Calculated properties

| compound | system | theory | remark | q_Bader of the reacting O atom at the transition state [e] | q_Bader of the reacting H atom at the transition state [e] | q_Bader of the reacting Mo atom at the transition state [e] | q_Bader of the reacting Cl atom at the transition state [e] |
|---|---|---|---|---|---|---|---|
| a-Al2O3 with a surface OH coverage of 7.2 per nm² | reaction O-H* + MoCl5 → O-MoCl4* + HCl at a full inhibitor layer of bis(dimethylamino)dimethylsilane (bound by SiMe2(NMe2)2 + H* → SiC4H12N* + C2H7N; 1.8 per nm²), 1.11 nm² supercell | r²SCAN+rVV10 | one patch of a glass that a learned potential made; the slab has a lower form | -1.21 | 0.49 | 2.14 | -0.50 |